Calculated properties

1. amorphous InGaZnO4 (cooled at 270 K/ps), In atom (bonded to 6 O; 2.49 Å from the defect) at interstitial H (charge +1; as a hydroxyl; nearest metals In at 2.5 Å, Zn at 2.5 Å, Zn at 2.7 Å, Zn at 2.7 Å and In at 2.7 Å): LAK on r2SCAN geometries (remark: such values missed their lab check, which had only other elements; a learned potential made the glass) indium-115 quadrupolar coupling C_Q -99 MHz